{"compound": "Cd5Hg2Te7", "space_group": "R3m", "method": "HSE", "theoretical energy gap [eV]": 0.82}
{"compound": "intermetallic ReAu3Cu", "space_group": "C2/c", "system": "-3% biaxial strain parallel to (100)", "method": "HSE", "theoretical energy gap [eV]": 0.00}